Computed values

| compound | symmetry | case | method | remark | result |
|---|---|---|---|---|---|
| Hf4RhAg | P4/mmm | - | PET-MAD-S 1.6 (machine-learned potential) | - | lowest ω_opt(Γ) (< 0 if imaginary) 59.00 cm^-1 |
| moncheite (platinum ditelluride) | - | shear strain of +0.75% between the [1-100] and [11-20] directions | r2SCAN+SOC | - | DOS near E_F (about ±0.2 eV) 0.388 states/eV per atom; ⟨v_F⟩ 4.847 10⁵ m/s; strain energy 0.223 meV per atom; stress in shear 0.365 GPa |
| PdCuAsS | P4/nmm | - | DFT (PBEsol) | - | formation enthalpy -0.1 eV/atom |
| CsAlSe3 | Cc | (001) in-plane biaxial strain of +1.6% | DFT (PBEsol) | - | lowest ω_opt(Γ) (< 0 if imaginary) 19.95 cm^-1 |
| ScAgGa | P-6m2 | - | DFT (PBEsol) | without LO-TO splitting | maximum zone-center phonon frequency (no LO-TO splitting) 215 cm^-1 |
| Sc2SbAsO6 | R3m | +1.6% biaxial strain in the (10-10) plane | hybrid DFT (HSE06) | - | lowest ω_opt(Γ) (< 0 if imaginary) 72.22 cm^-1 |
| MgZn3Y2Si4 | Fmmm | - | DFT (r2SCAN) | - | formation enthalpy -0.4 eV/atom |
| NiPtPd8Bi2 | C2/m | at 1.5 gigapascals | r2SCAN+SOC | - | DOS near E_F (about ±0.4 eV) 0.820 states/eV per atom |
| Ta5Mo3 | Pmm2 | - | EAM (force field) | - | average volume per atom 17 Å³/atom |
| B2PN | P-4m2 | - | DFT (PBEsol) | - | elastic stiffness c33 504.8 GPa; elastic stiffness c44 248.0 GPa; Poisson's ratio (Voigt–Reuss–Hill average) 0.146; empirical Vickers hardness estimate 32.39 GPa; polycrystalline longitudinal elastic wave velocity v_l 12.70 km s⁻¹; polycrystalline transverse sound velocity 8.172 km s⁻¹ |
| RbK3Zn2As2H2 | Pm | - | DFT (r2SCAN) | - | average volume per atom 26 Å³/atom |
| ordered MgS0.5Se0.5 | I-42d | - | DFT-LDA | - | average volume per atom 23 Å³/atom |
| SrIrZn2 | R3m | - | DFT (PBEsol) | - | Debye temperature derived from elastic moduli 215.9 K |
| Al3PAs2 | P3m1 | at 3 GPa | DFT (PBEsol) | - | lowest ω_opt(Γ) (< 0 if imaginary) 60.92 cm^-1; average lattice thermal conductivity at room temperature 44.35 W m-1 K-1; lattice thermal conductivity perpendicular to the c axis at room temperature 47.83 W m-1 K-1; c-axis κ_lat at room temperature 37.39 W m-1 K-1; average lattice thermal conductivity of the isotopically pure crystal at room temperature 44.35 W m-1 K-1 |
| YLuVAsO8 | I-4m2 | - | DFT (PBEsol) | - | average volume per atom 13 Å³/atom |
| MgCd3S4 | P-43m | - | DFT (PBEsol) | - | formation enthalpy -0.8 eV/atom |